First-principles data

At the r2SCAN+rVV10 level, initially bare amorphous InGaZnO4, after adsorbing 12.0 H per nm² (1.16 nm² cell) (remark: a rebuilt layer, which a real surface needn't reach; from a provisional projection; one patch of a glass that a learned potential made) shows an avg. ICOHP (Ga–O back bonds, intact), before modification, surface Ga binding 1 added H of -5.54 eV and a mean ICOHP of the intact Ga–O back bonds after modification, for surface Ga bonded to 1 added H of -5.59 eV.
At the r2SCAN+rVV10 level, HF/m-HfO2(-111) at a coverage of 1.5 HF per nm², starting from the clean surface (simulation cell with a 1.31 nm² cross-section parallel to the surface) (remark: from a provisional projection) shows an avg. ICOHP (Hf–O back bonds, intact), before modification, surface Hf binding 1 added F of -4.89 eV and a mean ICOHP of the intact Hf–O back bonds after modification, for surface Hf bonded to 1 added F of -4.18 eV.
At the r2SCAN+rVV10 level, a rearranged, otherwise bare β-Ga2O3(010) slab with H adatoms at an areal density of 20.4 nm⁻² (simulation cell with a 1.37 nm² cross-section parallel to the surface) (remark: a rebuilt layer, which a real surface needn't reach; from a provisional projection) shows an avg. ICOHP (Ga–O back bonds, intact), before modification, surface Ga binding 1 added H of -4.76 eV and a mean ICOHP of the intact Ga–O back bonds after modification, for surface Ga bonded to 1 added H of -5.13 eV.
At the r2SCAN+rVV10 level, the otherwise clean, siloxane-terminated (0001) surface of α-quartz SiO2 at an adsorbed HBr coverage of 2.8 nm⁻² (simulation cell with a 1.44 nm² cross-section parallel to the surface) (remark: a rebuilt layer, which a real surface needn't reach; from a provisional projection) shows an avg. ICOHP (Si–O back bonds, intact), before modification, surface Si binding 1 added Br of -9.12 eV and a mean ICOHP of the intact Si–O back bonds after modification, for surface Si bonded to 1 added Br of -8.77 eV.
According to r2SCAN+rVV10, hydroxylated anatase TiO2(001) (4.7 terminal OH nm⁻²) after exchange of 4.7 OH nm⁻² for F (simulation cell with a 1.28 nm² cross-section parallel to the surface) (remark: from a provisional projection) has an avg. ICOHP (Ti–O back bonds, intact), before modification, surface Ti binding 1 added F of -4.46 eV and a mean ICOHP of the intact Ti–O back bonds after modification, for surface Ti bonded to 1 added F of -4.32 eV.
At the r2SCAN+rVV10 level, initially bare bixbyite In2O3(111), after replacing 3.4 O per nm² by S (1.78 nm² cell) (remark: from a provisional projection) shows an avg. ICOHP (In–O back bonds, intact), before modification, surface In binding 1 added S of -3.51 eV and a mean ICOHP of the intact In–O back bonds after modification, for surface In bonded to 1 added S of -3.52 eV.
At the r2SCAN+rVV10 level, 1.8 HF per nm² adsorbed on hydroxylated wurtzite ZnO(0001) with 5.6 bridging OH per nm² (simulation cell with a 1.08 nm² cross-section parallel to the surface) (remark: a rebuilt layer, which a real surface needn't reach; from a provisional projection; the polar slab has an unscreened field) shows an avg. ICOHP (Zn–O back bonds, intact), before modification, surface Zn binding 1 added F of -1.95 eV and a mean ICOHP of the intact Zn–O back bonds after modification, for surface Zn bonded to 1 added F of -2.04 eV.
According to r2SCAN+rVV10, initially bare rutile SnO2(110), after adsorbing 2.3 HCl per nm² (1.29 nm² cell) (remark: from a provisional projection; sensitive to the slab's thickness) has an avg. ICOHP (Sn–O back bonds, intact), before modification, surface Sn binding 1 added Cl of -5.00 eV and a mean ICOHP of the intact Sn–O back bonds after modification, for surface Sn bonded to 1 added Cl of -4.36 eV.